We ran PBEsol on an atomically thin sheet of BaSn₃O₄ and found that its mean nearest-neighbor separation is 2.191 Å, its z_max − z_min of the atomic positions is 2.478 Å, its cell length a is 4.263 Å, its b is 7.191 Å and its mean bond length between the Ba site and its 4 nearest neighbours is 2.494 Å. When ordered GaSe₀.₅S₀.₅ (space group P6̄m2) is calculated with PBE+D3(BJ), the mean nearest-neighbor separation is 2.407 Å, the cell length a is 3.682 Å and the mean bond length between the Ga site and its 4 nearest neighbours is 2.418 Å. We ran PBE on epsilon-AuSn₂ ((001)-plane biaxial strain: +1.5%, cell clamped out of plane) and found that its mean nearest-neighbor separation is 2.825 Å, its shortest bond length from Au to its first coordination sphere is 2.824 Å and its distance from gold to the furthest atom in its first coordination sphere is 2.901 Å. When GeInSb₃S₇ (space group P3m1) (constrained to the GeBiSb₃S₇ lattice) is calculated with rVV10, the mean nearest-neighbor separation is 2.722 Å and the mean bond length between the In site and its 6 nearest neighbours is 2.744 Å. When an atomically thin sheet of ScBiSb₂Se₆ is calculated with r²SCAN, the mean nearest-neighbor separation is 2.726 Å, the z_max − z_min of the atomic positions is 6.804 Å, the cell length a is 4.006 Å, the b is 7.121 Å and the mean first-shell distance ⟨R⟩ for the Se site is 2.891 Å. When TaW₂MoP₄ (space group Pmm2) (uniaxial ε_[100] = +3%, ε⊥ = 0) is calculated with PBE, the mean nearest-neighbor separation is 2.489 Å, the shortest bond length from W to its first coordination sphere is 2.493 Å and the distance from tungsten to the furthest atom in its first coordination sphere is 2.516 Å. We ran PBE on manganese aluminum boride MAB phase (uniaxial ε_[100] = -2.4%, ε⊥ = 0) and found that its mean nearest-neighbor separation is 1.987 Å, its shortest bond length from B to its first coordination sphere is 1.726 Å and its distance from boron to the furthest atom in its first coordination sphere is 1.726 Å. We ran PBEsol on MnP-type iron monophosphide (space group Pnma) ((001)-plane biaxial strain: +2%, cell clamped out of plane) (remark: not the ground state) and found that its mean nearest-neighbor separation is 2.222 Å, its shortest bond length from Fe to its first coordination sphere is 2.222 Å and its distance from iron to the furthest atom in its first coordination sphere is 2.345 Å. We ran PBE+D3(BJ) on 1T-HfS2 (space group P-3m1) (+2% biaxial strain in the (0001) plane, other dimensions held) and found that its mean nearest-neighbor separation is 2.552 Å, its shortest bond length from S to its first coordination sphere is 2.552 Å and its distance from sulfur to the furthest atom in its first coordination sphere is 2.552 Å. When TiTaSiGe (space group Cm) (sheared by +5.4% between the [001] and [010] axes) is calculated with PBE, the mean nearest-neighbor separation is 2.586 Å, the shortest bond length from Si to its first coordination sphere is 2.548 Å and the distance from silicon to the furthest atom in its first coordination sphere is 2.871 Å. When VSi2 (space group Cmcm) (on the lattice of TiSi2) is calculated with PBE, the mean nearest-neighbor separation is 2.513 Å and the mean bond length between the V site and its 10 nearest neighbours is 2.667 Å. We ran PBE+D3(BJ) on ordered MoS₁.₅Se₀.₅ (space group P3m1) (uniaxial ε_[112̄0] = +1%, ε⊥ = 0) and found that its mean nearest-neighbor separation is 2.421 Å, its shortest bond length from Mo to its first coordination sphere is 2.396 Å and its distance from molybdenum to the furthest atom in its first coordination sphere is 2.523 Å. When SrPbTi₂O₆ (space group I4̄2m) (uniaxial ε_[001] = +3%, ε⊥ = 0) is calculated with PBE, the mean nearest-neighbor separation is 2.140 Å, the shortest bond length from Sr to its first coordination sphere is 2.712 Å and the distance from strontium to the furthest atom in its first coordination sphere is 2.968 Å. When YBa2Cu3O7 (space group Pmmm) (+1% biaxial strain in the (001) plane, other dimensions held) is calculated with r²SCAN, the mean nearest-neighbor separation is 2.088 Å, the shortest bond length from O to its first coordination sphere is 1.852 Å and the distance from oxygen to the furthest atom in its first coordination sphere is 1.974 Å. We ran PBE+D3(BJ) on vanadium oxytrifluoride (space group P2₁/c) ((010)-plane biaxial strain: +1.5%, cell clamped out of plane) and found that its mean nearest-neighbor separation is 1.715 Å, its shortest bond length from V to its first coordination sphere is 1.572 Å and its distance from vanadium to the furthest atom in its first coordination sphere is 1.887 Å. We ran PBEsol on ordered Hg₀.₅Zn₀.₅Se₀.₂₅S₀.₂₅Te₀.₅ (space group P3m1) (uniaxial ε_[0001] = +3%, ε⊥ = 0) and found that its mean nearest-neighbor separation is 2.528 Å, its shortest bond length from Se to its first coordination sphere is 2.471 Å and its distance from selenium to the furthest atom in its first coordination sphere is 2.684 Å.